compound  case  functional  Bader net atomic charge of the reacting Ru at the saddle point [e]  Bader net atomic charge of the reacting C at the saddle point [e]  Bader net atomic charge of the reacting H at the saddle point [e]
Ru(0001), with a quarter layer of O in hcp hollows (2×2)  reaction Ru(EtCp)2 → C14H17Ru* + H* (by C-H scission, on the surface's metal atoms; Ru(EtCp)2 = bis(ethylcyclopentadienyl)ruthenium), 1.01 nm² cell  r²SCAN+rVV10  0.14  -0.28  -0.05